RPA@r2SCAN run on tantalum disulfide (Fmm2), initial space group Cmm2 finished: heat of formation = -1.24 eV atom⁻¹ [measured: TaS2 (hexagonal): formation enthalpy -354 kJ/mol (298 K)]